First-principles data

According to r2SCAN+rVV10, Bi$_{2}$MgF$_{12}$ (No. 2) (T/K = 300) has a median free path (heat carriers) of 14 nm, a median speed (heat carriers) of 1.7 km/s and a median lifetime (heat carriers) of 6.8 ps.

At the DFT-r2SCAN level, Zn$_{3}$Ga$_{2}$Cr$_{12}$S$_{24}$ (No. 119) (T/K = 600) shows a median free path (heat carriers) of 100 nm, a median speed (heat carriers) of 3.3 km/s and a median lifetime (heat carriers) of 23 ps.

At the DFT-r2SCAN level, Zn2GaCr3Se8 (R-3m) (at 300 K) shows a median free path (heat carriers) of 120 nm, a median speed (heat carriers) of 2.6 km/s and a median lifetime (heat carriers) of 39 ps.

At the r2SCAN+U level, FeGaTeO$_{6}$ (No. 163) (T/K = 300) shows a median free path (heat carriers) of 44 nm, a median speed (heat carriers) of 3.6 km/s and a median lifetime (heat carriers) of 9.9 ps.

At the r2SCAN+rVV10 level, ZnAl2TeSe3 (P1) (at 600 K) shows a median free path (heat carriers) of 52 nm, a median speed (heat carriers) of 2.3 km/s and a median lifetime (heat carriers) of 20 ps.

According to DFT-r2SCAN, beta-Li2TiO3 (C2/c) (at 300 K) has a median free path (heat carriers) of 7.9 nm, a median speed (heat carriers) of 5.0 km/s and a median lifetime (heat carriers) of 1.5 ps.

At the DFT-r2SCAN level, BaIn(BO3)F2 (P63/m) (at 300 K) shows a median free path (heat carriers) of 5.3 nm, a median speed (heat carriers) of 2.1 km/s and a median lifetime (heat carriers) of 2.5 ps.

According to DFT-r2SCAN, TiGeO4 (Cmmm) (at 600 K) has a median free path (heat carriers) of 8.1 nm, a median speed (heat carriers) of 4.6 km/s and a median lifetime (heat carriers) of 1.6 ps.

According to DFT-r2SCAN, Nb3Si2 (P4/mbm) (at 600 K) has a median free path (heat carriers) of 38 nm, a median speed (heat carriers) of 3.2 km/s and a median lifetime (heat carriers) of 13 ps.

According to r2SCAN+rVV10, ordered ZrSe$_{0.5}$S$_{1.5}$ (No. 12) (T/K = 300) has a median free path (heat carriers) of 69 nm, a median speed (heat carriers) of 3.3 km/s and a median lifetime (heat carriers) of 26 ps.

At the DFT-r2SCAN level, Sm$_{3}$RuO$_{7}$ (No. 38) (T/K = 300) shows a median free path (heat carriers) of 22 nm, a median speed (heat carriers) of 2.8 km/s and a median lifetime (heat carriers) of 7.5 ps.

At the DFT-r2SCAN level, Li2HfF6 (P-31m) (at 300 K) shows a median free path (heat carriers) of 9.2 nm, a median speed (heat carriers) of 2.4 km/s and a median lifetime (heat carriers) of 4.1 ps.

At the r2SCAN+U level, Cr$_{2}$VMoO$_{6}$ (No. 146) (T/K = 300) shows a median free path (heat carriers) of 65 nm, a median speed (heat carriers) of 3.9 km/s and a median lifetime (heat carriers) of 14 ps.

At the r2SCAN+rVV10 level, MgMnIn$_{4}$Se$_{8}$ (No. 160) (T/K = 300) shows a median free path (heat carriers) of 100 nm, a median speed (heat carriers) of 2.2 km/s and a median lifetime (heat carriers) of 40 ps.

According to DFT-r2SCAN, CaBi$_{6}$O$_{4}$(PO$_{4}$)$_{4}$ (No. 2) (T/K = 300) has a median free path (heat carriers) of 15 nm, a median speed (heat carriers) of 2.1 km/s and a median lifetime (heat carriers) of 6.4 ps.

At the r2SCAN+U level, Y$_{2}$NiPdO$_{6}$ (No. 14) (T/K = 300) shows a median free path (heat carriers) of 36 nm, a median speed (heat carriers) of 3.1 km/s and a median lifetime (heat carriers) of 8.2 ps.

At the DFT-r2SCAN level, LiGeBO$_{4}$ (No. 82) (T/K = 600) shows a median free path (heat carriers) of 27 nm, a median speed (heat carriers) of 3.8 km/s and a median lifetime (heat carriers) of 6.6 ps.

According to r2SCAN+U, Cu$_{2}$AlCrO$_{4}$ (No. 164) (T/K = 600) has a median free path (heat carriers) of 31 nm, a median speed (heat carriers) of 4.2 km/s and a median lifetime (heat carriers) of 6.8 ps.

At the DFT-r2SCAN level, CuBSe$_{2}$ (No. 33) (T/K = 600) shows a median free path (heat carriers) of 69 nm, a median speed (heat carriers) of 2.8 km/s and a median lifetime (heat carriers) of 20 ps.

At the r2SCAN+rVV10 level, BaSrCa$_{2}$Se$_{4}$ (No. 10) (T/K = 600) shows a median free path (heat carriers) of 18 nm, a median speed (heat carriers) of 2.2 km/s and a median lifetime (heat carriers) of 7.4 ps.

At the DFT-r2SCAN level, NiCr$_{3}$S$_{6}$ (No. 148) (T/K = 300) shows a median free path (heat carriers) of 33 nm, a median speed (heat carriers) of 3.1 km/s and a median lifetime (heat carriers) of 10 ps.

At the r2SCAN+rVV10 level, MgAl$_{2}$Te$_{3}$Se (No. 1) (T/K = 300) shows a median free path (heat carriers) of 88 nm, a median speed (heat carriers) of 2.0 km/s and a median lifetime (heat carriers) of 43 ps.

According to DFT-r2SCAN, EuSbO$_{4}$ (No. 14) (T/K = 300) has a median free path (heat carriers) of 49 nm, a median speed (heat carriers) of 2.9 km/s and a median lifetime (heat carriers) of 14 ps.

At the r2SCAN+U level, CrTiSbO6 (P42nm) (at 300 K) shows a median free path (heat carriers) of 99 nm, a median speed (heat carriers) of 4.2 km/s and a median lifetime (heat carriers) of 20 ps.